DFT results

With PBEsol on HSE06 geometries, we obtain for a rhodium interstitial defect ($\mathrm{Rh_{i}}$) in GaN (charge +1, spin 1, about C3v symmetry, nucleus: Ga with 4 N at 1.84 to 2.13 Å and 1 Rh at 2.30 Å, 2.3 Å from the atom with the most spin, mean of 3 alike) (remark: the isotropic part lacks core polarization) an A$_{iso}$(⁶⁹Ga) of -28.3 MHz and a Ga-69 dipolar hyperfine constant A$_{dip}$ (A∥ = A$_{iso}$ + 2A_dip) of 1.23 MHz.

With DD-PBE0 on HSE06 geometries, we obtain for Ir on Ga's site in zinc-blende GaAs (F-43m) (charge 0, spin 1, about Cs symmetry, nucleus: Ga with 4 As at 2.45 to 2.46 Å, 4.01 Å from the atom with the most spin, mean of 2 alike) (remark: the ground state is unsure; the isotropic part lacks core polarization) an A$_{iso}$(⁶⁹Ga) of 53.0 MHz and a Ga-69 dipolar hyperfine constant A$_{dip}$ (A∥ = A$_{iso}$ + 2A_dip) of 2.88 MHz.

With r2SCAN on HSE06 geometries, we obtain for an osmium-for-gallium substitution ($\mathrm{Os_{Ga}}$) in β-Ga$_{2}$O$_{3}$ (charge +1, spin 1, on the Ga site with 6 O at a mean 2.00 Å, about Cs symmetry, nucleus: Ga with 4 O at 1.82 to 1.90 Å, 3.36 Å from the atom with the most spin) (remark: the isotropic part lacks core polarization; in a test radical the isotropic part was over 25% off the all-electron value) an A$_{iso}$(⁶⁹Ga) of 28.1 MHz and a Ga-69 dipolar hyperfine constant A$_{dip}$ (A∥ = A$_{iso}$ + 2A_dip) of 1.88 MHz.

With DFT-HSE06, we obtain for a hafnium-for-gallium substitution ($\mathrm{Hf_{Ga}}$) in GaP (charge 0, spin 1/2, about D2 symmetry, nucleus: Ga with 4 P at 2.35 to 2.36 Å, 3.9 Å from the atom with the most spin, mean of 4 alike, the higher in isotropic coupling's size of 2 such) (remark: the isotropic part lacks core polarization) an A$_{iso}$(⁶⁹Ga) of 99.4 MHz and a Ga-69 dipolar hyperfine constant A$_{dip}$ (A∥ = A$_{iso}$ + 2A_dip) of 1.97 MHz.